[HISS] BN in F-43m, B on N's site, net spin 1 μB at charge +1 and 2 μB at charge 0 (remark: the spin is unsure; a lower electronic state was found; other motions may carry the capture; such barriers missed their lab check, and real ones can be far lower): Marcus capture barrier (hole capture at charge 0) = 0.04 eV
[DD-r²SCAN] 4H-silicon carbide in P63mc, boron-magnesium pair (B_C–Mg_Si), kk configuration on the C and Si sublattices, M = 2 μ_B (q = +1) and 1 μ_B (q = 0), metastable structure at q = 0 (remark: one charge is never the lowest (negative U); such barriers missed their lab check, and real ones can be far lower): Marcus capture barrier (electron capture at charge +1) = 0.22 eV
[r²SCAN] α-alumina, technetium incorporated on the aluminum sublattice (Tc_Al), overall spin moment 3 μB when the defect charge is +1, 2 μB when it is 0 (remark: such barriers missed their lab check, and real ones can be far lower): Marcus capture barrier (electron capture at charge +1) = 1.83 eV, classical capture barrier from the configuration-coordinate curves (hole capture at charge 0) = 1.47 eV, Marcus capture barrier (hole capture at charge 0) = 1.39 eV
[HISS] hexagonal lanthanum oxide in P-3m1, native oxygen interstitial (O_i), net magnetization 0 μB (q = 0), 1 μB (q = -1), metastable geometry for q = 0 (remark: a lower electronic state was found; one charge is never the lowest (negative U); one vibration describes it poorly; the host also self-traps holes; from an extrapolated curve; such barriers missed their lab check, and real ones can be far lower): Marcus capture barrier (hole capture at charge -1) = 0.13 eV
[HSE] alpha-quartz silica in P3221, nitrogen-lithium pair (N_O–Li_i), net magnetization 1 μB (q = -1), 0 μB (q = -2), metastable geometry for q = -1 (remark: one charge is never the lowest (negative U); the pair isn't bound at some charges; one vibration describes it poorly; from an extrapolated curve; such barriers missed their lab check, and real ones can be far lower): Marcus capture barrier (electron capture at charge -1) = 0.26 eV, Marcus capture barrier (hole capture at charge -2) = 1.68 eV
[DD-r²SCAN] HfZrO4 (HZO) in Pc, carbon incorporated on the oxygen sublattice (C_O), Hf2Zr2-coordinated O site (⟨d⟩ 2.19 Å), then after e⁻ capture a Hf2Zr2-coordinated O site (⟨d⟩ 2.19 Å), net magnetization 0 μB at charge +4, 1 μB at charge +3, charge +3 in a metastable form (remark: it has rearranged away from the named sites; the host also self-traps holes; from an extrapolated curve; such barriers missed their lab check, and real ones can be far lower): Marcus capture barrier (hole capture at charge +3) = 2.16 eV
[HSE] orthorhombic Si2N2O (disilicon dinitride oxide) in Cmc21, phosphorus incorporated on the silicon sublattice (P_Si), overall spin moment 1 μB when the defect charge is 0, 0 μB when it is -1 (remark: one charge is never the lowest (negative U); it has rearranged away from the named sites; other motions may carry the capture; the carrier moves to other atoms on the way, and a lower barrier may exist; one vibration describes it poorly; such barriers missed their lab check, and real ones can be far lower): Marcus capture barrier (hole capture at charge -1) = 0.21 eV
[HISS] diamond cubic silicon, arsenic-zinc pair (As_Si–Zn_Si), overall spin moment 1 μB when the defect charge is 0, 0 μB when it is -1 (remark: such barriers missed their lab check, and real ones can be far lower): Marcus capture barrier (electron capture at charge 0) = 0.80 eV, Marcus capture barrier (hole capture at charge -1) = 0.11 eV
[HSE] monoclinic hafnium oxide, aluminum-vacancy pair (Al_Hf–V_O), O site in a shell of 3 Hf, mean radius 2.08 Å, charge states +2 and +1 with net moments of 1 μB and 0 μB respectively, the +1 state being metastable (remark: the host also self-traps holes; from an extrapolated curve; such barriers missed their lab check, and real ones can be far lower): Marcus capture barrier (hole capture at charge +1) = 0.13 eV
[r²SCAN] β-silicon nitride, hafnium-oxygen pair (Hf_Si–O_i), overall spin moment 0 μB when the defect charge is 0, 1 μB when it is -1 (remark: a lower electronic state was found; one charge is never the lowest (negative U); the carrier changes its orbital on the way; one vibration describes it poorly; such barriers missed their lab check, and real ones can be far lower): Marcus capture barrier (electron capture at charge 0) = 0.04 eV, classical capture barrier from the configuration-coordinate curves (hole capture at charge -1) = 0.03 eV, Marcus capture barrier (hole capture at charge -1) = 0.06 eV
[r²SCAN] rutile SnO2 in P42/mnm, Cd on Sn's site, net spin 2 μB at charge 0 and 1 μB at charge -1 (remark: the carrier changes its orbital on the way; such barriers missed their lab check, and real ones can be far lower): Marcus capture barrier (electron capture at charge 0) = 0.41 eV, classical capture barrier from the configuration-coordinate curves (hole capture at charge -1) = 0.01 eV, Marcus capture barrier (hole capture at charge -1) = 0.01 eV
[r²SCAN] β-gallium oxide, zirconium-vacancy pair (Zr_Ga–V_Ga), Ga sites: CN = 4 to O, d_avg = 1.84 Å, and CN = 4 to O, d_avg = 1.84 Å, M = 1 μB (q = -1), 0 μB (q = -2), metastable at q = -1 (remark: it has rearranged away from the named sites; one charge is never the lowest (negative U); from an extrapolated curve; such barriers missed their lab check, and real ones can be far lower): Marcus capture barrier (electron capture at charge -1) = 0.63 eV